Task: estimate the PBEsol result for a zirconium-on-tungsten substitution (site 2 of 3) in W7Mo (No. 115) (14.3% Zr substitution).
Answer: lattice constant a 5.108 Å, lattice constant c 5.039 Å, mean distance from the doped site to its 14 nearest neighbours 2.958 Å and change in volume per atom 3.171 %